First-principles data

formula; case; functional; remark; areal density of contacts from the film's Sc to the electrode's Ru [per nm²]; shortest length of contacts from the film's Sc to the electrode's Ru [Å]; mean length of contacts from the film's Sc to the electrode's Ru [Å]
a shorted capacitor of wurtzite Al0.67Sc0.33N (0001) between Ru(0001) electrodes; 8 cation planes thick, ordered alloy with zigzag chains of the rarer cation, hcp Ru strained to fit the film, abrupt single-domain model, at the interface that the polarization points away from; r2SCAN+rVV10; not checked against measurements; 13.3; 2.70; 3.13